First-principles data

r²SCAN on HSE06 geometries gives Li on Zn's site next to a vacancy of Zn in wurtzite ZnO (space group P63mc) (charge -1, spin 1, about C1 symmetry, nucleus: Zn with 4 O at 1.90 to 2.02 Å, 3.92 Å from the atom with the most spin) (remark: the isotropic part lacks core polarization) a ⁶⁷Zn isotropic hyperfine interaction A_iso of -9.01 MHz and a ⁶⁷Zn anisotropic hyperfine constant b (A∥ = a + 2b) of -1.14 MHz.